formula & space group & case & theory & remark & result \\
\hline
bare NiAl(110) & - & ordered monolayer of the phosphonic acid C11H23O3P (R-PO(OH)2 → RPO3H* + ½ H2, R = undec-10-enyl), 4.33 molecules per nm², 1 per cell & r2SCAN+rVV10 on rev-vdW-DF2 geometries & not checked against measurements & reaction energy per molecule relative to the uncoated surface and gas-phase molecules (negative = favorable) -3.19 eV; substrate workfunction (WF) before SAM deposition 4.90 eV \\
beta-carborundum & - & pair made of hydrogen in an interstitial position and antisite carbon on the silicon sublattice, 3C polytype, charge +1, C3v symmetry, local vibrational mode: the 3rd highest of 4, mostly of atoms other than the defect's H and C, in a phonon gap & PBEsol at r2SCAN's lattice & its lab check passed, but had no case like this & harmonic frequency calculated in the 90-atom host supercell with one k-point 657 cm⁻¹ \\
amorphous multicomponent oxide with In, Ga and Zn cations in a mole ratio of 1:2:1 & - & O atom (bonded to 1 In, 1 Ga and 1 Zn; 2.57 Å from the defect) at interstitial H (charge +1; as a hydroxyl; nearest metals Ga at 2.3 Å, Ga at 2.4 Å, In at 2.8 Å, Ga at 2.9 Å and In at 3.0 Å) & r2SCAN & such values missed their lab check; a learned potential made the glass; includes a lasting rearrangement of the glass & oxygen-17 quadrupolar coupling C_Q 4.08 MHz; electric-field-gradient (EFG) asymmetry η 0.68 \\
zinc-blende gallium monophosphide & - & pair made of hydrogen in an interstitial position and a phosphorus vacancy defect, charge -1, spin 1/2, about Cs symmetry, nucleus: P with 4 Ga at 2.35 to 2.42 Å, 5.78 Å from the atom with the most spin, mean of 2 alike & DD-PBE0 on HSE06 geometries & the isotropic part lacks core polarization & ³¹P Fermi contact hyperfine constant 72.7 MHz; dipolar ³¹P hyperfine coupling T (A∥ = A$_{iso}$ + 2T) 9.61 MHz \\
otherwise clean GaN(10-10) & - & reaction SiH4(g) + NH2* → NH(SiH3)* + H2(g) (exchange with a surface group; the molecule's Si atom gives one of its own H atoms to the leaving group, and takes the surface's) at a surface Ga atom, a neighbouring N bears H, 1.32 nm² cell & ωB97M-V//r2SCAN+rVV10 & not checked against measurements; the reference surface relaxed to a lower form; the surface rearranged as it relaxed & adsorption energy prior to reaction, negative for binding -0.50 eV \\
wurtzite-type AlN with gallium substituted on 12.5% and lutetium on 12.5% of the cation sites & - & cell relaxed to zero stress, single Al$_{36}$Ga$_{6}$Lu$_{6}$N$_{48}$ SQS, all units switched together via the layered hexagonal phase & r2SCAN+rVV10 & not checked against measurements & transition-state energy for polarization switching, relative to the initial polar state 229.4 meV per formula unit; ΔE between final and initial polarization states, E$_{final}$ − E$_{initial}$, with dopants kept on their original sites -1.2 meV per formula unit; half of the polarisation reversal 2P_s along the c-axis 126.5 μC cm⁻² \\
Si- and Sn-codoped o-HfO$_{2}$ (Pca2₁), Si at 6.25% and Sn at 6.25% of the cation sublattice & - & stress-free, Hf$_{28}$Si$_{2}$Sn$_{2}$O$_{64}$ SQS supercell, one configuration & r2SCAN+rVV10 & the polar phase is strongly distorted & mean Born dynamical charge of Si 4.25 e; mean Born dynamical charge of Hf 5.17 e; mean Born dynamical charge of Sn 4.42 e; mean Born dynamical charge of O -2.53 e \\
amorphous In-Zn oxide (In:Zn = 5:1) & - & O atom (bonded to 3 In and 1 Zn; 3.85 Å from the defect) at interstitial H (charge -1; as H on metal; nearest metals In at 1.8 Å, In at 2.3 Å, In at 2.5 Å, In at 3.1 Å and In at 3.1 Å) & LAK on r2SCAN geometries & such values missed their lab check; a learned potential made the glass; usually not the lowest form at this charge; includes a lasting rearrangement of the glass & oxygen-17 quadrupolar coupling C_Q -2.23 MHz \\
aqueous cleavage of the Si-O bond of Si(OH)2-O in the ring Si(OH)2O(SiH2O)2 (a cluster model of strained SiO2) by HO2⁻ (keeping its O-O bond) & - & extra explicit waters: 3, etchant: 1 M, mechanism: associative & ωB97M-V/SMD//B3LYP-D4 & this method missed its lab check; the change with temperature is unreliable & ΔG‡ at 80 °C (maximum rise in G from the reactants or any prior minimum) 52.3 kJ mol⁻¹; log10 of the per-bond transition state theory rate in s⁻¹ at 80 °C in 1 M etchant 5.1 \\
zinc-blende GaAs & F-43m & B on Ga's site next to Ga on As's site, charge -1, spin 1/2, about Cs symmetry, nucleus: As with 4 Ga at 2.45 to 2.51 Å, 3.95 Å from the atom with the most spin, mean of 2 alike & PBEsol on HSE06 geometries & the isotropic part lacks core polarization; in a test radical the isotropic part was over 25% off the all-electron value & ⁷⁵As isotropic hfcc 83.3 MHz; ⁷⁵As anisotropic hyperfine constant b (A∥ = a + 2b) 25.3 MHz \\
NH$_{3}$(ads) on Rh(211) precovered with cyclopentadienyl (Cp) groups at 1.7 per nm² & - & periodic surface cell of 1.78 square nanometres & r2SCAN+rVV10//rev-vdW-DF2 & the same calculation in rev-vdW-DF2 missed its lab check on clean surfaces; the search may have missed a lower arrangement of the layer; the slab's lower magnetic state isn't used; the clean surface's cell may differ in width & adsorption energy relative to that on the clean surface (positive = destabilized) 0.20 eV \\
P42/nmc tetragonal HfO$_{2}$:(Y,H), Y on 3.12% of cation sites, H on 1.56% of anion sites & - & stress-free, Hf$_{31}$YO$_{63}$H SQS supercell, one configuration & PBEsol & not checked against measurements & short lattice constant of the pseudocubic cell 5.052 Å; intermediate pseudocubic lattice parameter 5.052 Å; longest pseudocubic lattice constant 5.169 Å \\